Compound	Case	Theory	Shortest C-Rh distance (adsorbate C, surface Rh) [Å]	Shortest O-Rh distance (adsorbate O, surface Rh) [Å]	Internal C-H bond length of the adsorbate [Å]	Internal C-O bond length of the adsorbate [Å]
HCHO adsorbate on Rh(111) predosed with 1.3 hfac per square nanometre	1.57 nm² cell, hfac: hexafluoroacetylacetonate	rev-vdW-DF2	2.08	2.14	1.10	1.38